First-principles data

r2SCAN+U predicts that O16 Ti3 V10 (Pm-3n) has a density of 5.10 g/cm³ and an energy above competing phases of 61 meV/atom. DFT (r2SCAN) predicts that Fe4 Ge3 La1 Si1 Th1 (Amm2) has a density of 7.88 g/cm³, a cohesive energy of 4.94 eV/atom and a states at Fermi level of 0.42 per eV per atom. DFT (r2SCAN) predicts that Dy1 Mn2 Si2 (I4/mmm) has a density of 6.94 g/cm³, an energy above competing phases of -55 meV/atom and a states at Fermi level of 0.38 per eV per atom. DFT (r2SCAN) predicts that Ga2 Mg2 O5 (C2/m) (nonmagnetic calculation) has a density of 4.91 g/cm³ and a cohesive energy of 5.05 eV/atom.